DFT results

r2SCAN+rVV10 gives the reaction Si-O + H2S → Si-SH + H-O of one molecule with one Si-O bond in borophosphosilicate glass with three B and two P to 14 Si (modelled as Si28B6P4O75) (at one 1.62 Å bond picked as typical, with the attacked Si bonded to 4 O, and the leaving O to 2 Si at an angle of 143° to the bond, in the product) (remark: the glass is a bond-switching model) a distance from the attacked Si to the leaving O of 2.77 Å, a distance from the attacked Si to the molecule's S of 2.11 Å, a distance from the molecule's S to the transferred H of 3.46 Å and a distance from the leaving O to the transferred H of 0.98 Å. r2SCAN+rVV10 gives the reaction Si-O + HBr → Si-Br + H-O of one molecule with one Si-O bond in HfSiO₄ (amorphous) (at one 1.6 Å bond picked for a low transition state and for a low product, with the attacked Si bonded to 4 O, and the leaving O to 2 Si at an angle of 130° to the bond, in the product) (remark: a learned potential made the glass; the attacked bond doesn't fully break) a distance from the attacked Si to the leaving O of 1.85 Å, a distance from the attacked Si to the molecule's Br of 2.27 Å, a distance from the molecule's Br to the transferred H of 3.01 Å and a distance from the leaving O to the transferred H of 1.00 Å. r2SCAN+rVV10 predicts that the reaction Si-O + H2 → Si-H + H-O of one molecule with one Si-O bond in MgSiO₃ (amorphous) (molecule placed beside a representative 1.73 Å Si–O bond prior to reaction, attacked Si with 4 O neighbours, leaving O with 2 Si and 1 Mg at 94°, 158° to the bond) (remark: a learned potential made the glass) has a distance from the attacked Si to the leaving O of 1.73 Å, a distance from the attacked Si to the molecule's attacking H of 2.36 Å, a distance from the molecule's attacking H to the transferred H of 0.74 Å and a distance from the leaving O to the transferred H of 2.38 Å. r2SCAN+rVV10 predicts that the reaction Si-O + NH3 → Si-NH2 + H-O of one molecule with one Si-O bond in amorphous ZrSiO4 (at one 1.67 Å bond picked for a low transition state, with the attacked Si bonded to 4 O, and the leaving O to 1 Si and 2 Zr at angles of 98° and 105° to the bond, with the molecule beside it, before it reacts) (remark: a learned potential made the glass; other bonds change too) has a distance from the attacked Si to the leaving O of 1.67 Å, a distance from the attacked Si to the molecule's N of 3.35 Å, a distance from the molecule's N to the transferred H of 1.03 Å and a distance from the leaving O to the transferred H of 2.87 Å. r2SCAN+rVV10 gives the reaction Si-O + HBr → Si-Br + H-O of one molecule with one Si-O bond in amorphous Si₃₆O₇₅H₆ cell representing SiO₂ with one OH per six silicon atoms (in the activated complex for reaction at Si in 4-fold O coordination, cleaving a typical 1.61 Å bond to O that links 2 Si at an angle of 170°) (remark: the glass is a bond-switching model; the attacked bond doesn't fully break; a higher saddle may lie on the way) a distance from the attacked Si to the leaving O of 1.81 Å, a distance from the attacked Si to the molecule's Br of 2.86 Å, a distance from the molecule's Br to the transferred H of 3.64 Å and a distance from the leaving O to the transferred H of 0.99 Å.